{"compound": "tetragonal HfSiO4", "space_group": "I41/amd", "system": "Ti–vacancy defect pair (TiHf–VO), Q = +1, S = 1/2, point group ~Cs", "method": "r²SCAN on HSE06 geometries", "net spin on all the Hf atoms [electrons]": 0.02, "net spin on all the O atoms [electrons]": 0.07, "net spin on all the Si atoms [electrons]": 0.01, "net spin on all the Ti atoms [electrons]": 0.90}
{"compound": "the reaction BH3* → BH2* + H* on Rh(111) precovered with 1.9 acac per nm²", "system": "1.57 nm² cell, acac: acetylacetonate", "method": "RPBE//rev-vdW-DF2", "activation barrier from the adsorbed reactant [eV]": 0.15, "reverse activation barrier from the separately adsorbed products [eV]": 0.26}
{"compound": "hydroxylated (101) face of α-cristobalite SiO2 with 4.9 OH nm⁻² present as single silanols", "system": "band of the O-H stretch of hydrogen-bonded OH bonded to Hf and Si (one mode per cell) at the reacting site before the step O-HfI3* + NH3 → O-HfI2(NH2)* + HI (earlier: HfI4 binds at O-H and loses I as HI), 1.6 nm² per periodic cell", "method": "rev-vdW-DF2", "mean length of the stretching bonds [Å]": 0.992}
{"compound": "H-terminated diamond(110)", "system": "reaction Cl(g) + H* → HCl(g) (abstraction by a radical) at a surface C atom, in-plane supercell area 1.07 nm²", "method": "rev-vdW-DF2//r²SCAN+rVV10", "remark": "not checked against measurements", "reaction energy (from the separated reactants to the separated products) [eV]": -0.37}
{"compound": "a single Al adatom at a B step (with a triangular microfacet), with Ge in every second site of its edge, of Al(111)", "method": "transition-state theory on PBEsol with r²SCAN+rVV10's prefactor", "remark": "the same calculation in r2SCAN+rVV10 missed its lab check on barriers; the adatom is metastable, as it's lower once it enters or rearranges the surface; the added element's arrangement is assumed; the prefactor is assumed, and may be tenfold off; only a scale, as the barrier is under 3 kT", "rate per path of descending the step by exchange (25 °C) [s⁻¹]": 3.4e+12, "rate per path of descending the step by exchange (100 °C) [s⁻¹]": 3.5e+12, "rate per path of descending the step by exchange (250 °C) [s⁻¹]": 3.7e+12, "rate per path of descending the step by exchange (400 °C) [s⁻¹]": 3.8e+12}
{"compound": "Al(CH3CH(CH2)CH3)2* + CuCl* → Al(CH3CH(CH2)CH3)2Cl* + Cu* on η2-CuAl(001) (axis convention b < c < a), Al/Cu termination", "method": "harmonic transition-state theory on RPBE//rev-vdW-DF2", "log10 of the forward rate constant in s⁻¹ (200 °C, per site at unit coverages)": 9.2, "log10 of the forward rate constant in s⁻¹ (300 °C, per site at unit coverages)": 9.8, "log10 of the forward rate constant in s⁻¹ (400 °C, per site at unit coverages)": 10.3, "log10 of the backward rate constant in s⁻¹ (300 °C, per site at unit coverages)": 10.9}
{"compound": "the reaction Mo(CH2CHCH2)Cp(CO)2* → Mo(CH2CHCH2)Cp(CO)* + CO* on Mo(110) precovered with 11.4 O per nm²", "system": "1.75 nm² cell", "method": "harmonic transition-state theory on RPBE//rev-vdW-DF2", "remark": "the layer has a lower arrangement that the search missed; the layer rearranges into a higher form than its reference, and a lower one may exist; only an estimate, as no saddle converged; may be too fast, as any rise to the separated fragments isn't counted", "log10 of the reaction probability per collision from the gas (300 °C, if the layer doesn't block it)": -38.7}
{"compound": "P diffusion along the coincidence interface of Cu(111) with bcc Ta(110)", "system": "14:10 coincidence cell, rotation angle 10.2°, Ta strained by 3.1% and -2.7%", "method": "RPBE", "remark": "the same calculation in r2SCAN missed its lab check; an idealized interface", "energy of the substitutional P above the most stable state of P there [eV]": 0.45, "energy of the pair of substitutional P and a vacancy on Cu sites above the most stable state of P there [eV]": 0.75, "energy of the P interstitial or interstitialcy above the most stable state of P there [eV]": 0.00}
{"compound": "amorphous Ga2O3", "system": "O atom (neighbours Ga at 1.77 Å (which has 4 O), Ga at 1.90 Å (5 O), Ga at 1.97 Å (6 O); 2.58 Å from the defect) at interstitial H (charge -1; as H on metal; nearest metals Ga at 1.6 Å, Ga at 2.0 Å, Ga at 3.1 Å, Ga at 3.6 Å and Ga at 3.6 Å)", "method": "LAK on r²SCAN geometries", "remark": "such values missed their lab check; a learned potential made the glass; usually not the lowest form at this charge", "quadrupole coupling C_Q of ¹⁷O [MHz]": 4.73, "field-gradient asymmetry η": 0.68}
{"compound": "near-interfacial O_i defect in an a-Al2O3/a-InGaZn4O7 stack", "system": "depth 5.7 Å in a-InGaZn4O7 from interface 1, q = +1: 1 Ga and 2 Zn neighbours, q = -2: 3 Ga neighbours, E_F = E_VBM(a-InGaZn4O7), referenced to gas-phase O2", "method": "r2SCAN", "remark": "one site in one model; the defect moves or rebonds away from this site; not checked against measurements", "formation energy (charge +1) [eV]": 0.62, "formation energy (charge 0) [eV]": 0.78}
{"compound": "3C-GaP", "system": "Ce substitutional on Ga (CeGa)", "method": "HSE06", "remark": "less sure for a partly filled d or f shell; not checked against measurements", "transition level above valence band (+1/0) [eV]": 0.29, "transition level below conduction band (+1/0) [eV]": 1.97}
{"compound": "hexagonal GaN", "system": "Cd–Cd defect pair (CdGa–CdGa), μ_tot(q = 0) = 2 μB, μ_tot(q = -1) = 1 μB", "method": "r2SCAN", "remark": "from an extrapolated curve; such barriers missed their lab check, and real ones can be far lower", "classical capture barrier from the configuration-coordinate curves (hole capture at charge -1) [eV]": 0.01}